| Formula | Case | Method | ⁶⁷Zn electric quadrupole coupling e²qQ/h [MHz] | Voronoi atomic spin population ρ [electrons] |
|---|---|---|---|---|
| wurtzite zinc(II) oxide | S_O–Ag_Zn center, charge 0, spin 1/2, about C3v symmetry, nucleus: Zn with 4 O at 1.95 to 2.01 Å, 2.95 Å from the atom with the most spin, mean of 3 alike | DD-PBE0 on HSE06 geometries | -6.21 | 0.001 |